Calculated properties

[LAK on r2SCAN geometries] amorphous InGaZnO4, O atom (bonded to 1 In, 2 Ga and 1 Zn at 1.88 to 2.14 Å), defect-free, melt-quenched sample 8 (remark: such values missed their lab check; a learned potential made the glass): quadrupole coupling C_Q of ¹⁷O = -1.94 MHz
[rev-vdW-DF2//r2SCAN+rVV10] restructured surface of fluorine-containing amorphous SiO2 following exchange of 4.1 oxygen atoms per nm² for 2 F apiece, reaction O(surface) + F2(g) → 2 F(surface) + 1/2 O2(g), lateral cell area of 1.45 nm² (remark: not checked against measurements; a rebuilt layer, which a real surface needn't reach; one patch of a glass that a learned potential made): mean reaction energy (from zero up to this coverage) = -3.89 eV